[r²SCAN+rVV10] NaCl-type CaO with 8 Sr substituted for Ca per 16 formula units, single SQS, zero stress, space group P1, pseudocubic axes with a ≤ b ≤ c (remark: not checked against measurements; includes local shifts around the defects): avg. Ca polar shift ∥ a = 0.001 angstrom, average polar shift of Ca in the b direction = 0.000 angstrom, average c-axis polar displacement of calcium atoms = 0.000 angstrom, point-charge polarization with formal ionic charges = 0.1 μC/cm2